Crystal & System & Method & Remark & Transition level above valence band of amorphous InGaZnO4 (+4/+2) [eV] \\
\hline
O vacancy plus 2 H near the a-SiO2/a-InGaZnO4 heterointerface, model 2 & z = 5.7 Å into amorphous SiO2, with z = 0 at interface 1 & HISS & one site in one model; a metastable level in HSE06; the passivant doesn't stay bonded at the defect; includes a wider rearrangement of the stack; its depth differs with its charge; the same calculation in HSE06 missed its lab check & 2.46 \\